When gaseous Rh(MeCp) (name: (methylcyclopentadienyl)rhodium) is calculated with r²SCAN-D4//ωB97X-D3(BJ) (remark: the singlet is spin-contaminated, so the true gap is probably about twice this), the ΔE_elec(singlet − triplet) is 0.23 eV.
When gaseous TaF5(OH2)⁻ (doublet, anion of: aquapentafluorotantalum) is calculated with ωB97X-D3(BJ), the net Hirshfeld charge on the Ta atom is 0.55 e, the least positive fluorine partial atomic charge (Hirshfeld) is -0.36 e, the most positive Hirshfeld charge on a single F atom is -0.30 e, the Hirshfeld charge on the aqua ligand is 0.10 e, the Hirshfeld atomic spin population of tantalum is 0.81 and the minimum F atomic spin population (Hirshfeld) is 0.01.
We ran scalar-relativistic PBE0 on an isolated pair of neutral Sc and Pd atoms (lowest electronic state found, relative to the separate atoms) (remark: not checked against measurements) and found that its interatomic potential energy U(r) at r = 1.2 Å is 41.95 eV, its interatomic potential energy U(r) at r = 1.3 Å is 25.03 eV, its interatomic potential energy U(r) at r = 1.4 Å is 14.22 eV, its interatomic potential energy U(r) at r = 1.5 Å is 7.436 eV, its interatomic potential energy U(r) at r = 1.6 Å is 3.258 eV and its interatomic potential energy U(r) at r = 1.8 Å is -0.775 eV.
We ran RPBE at r²SCAN's lattice on a Ga substitutional next to interstitial H (Ga_Si–Hᵢ) in silicon (charge 0, Cs symmetry, local vibrational mode: the highest of 2, mainly a stretch of Si-H) (remark: rough, as the stretch pulls hard on its neighbours) and found that its vibrational wavenumber in the harmonic approximation using a cell with 64 sites and a single k point is 2103 cm-1.